Simulation summary

We ran mTASK on trigonal Al3PAsSb in #156 and found that its mean electron effective mass is 0.32 electron masses. When rhombohedral Na8SF6 in #148 is calculated with LDA+U, the mean electron effective mass is 0.46 electron masses.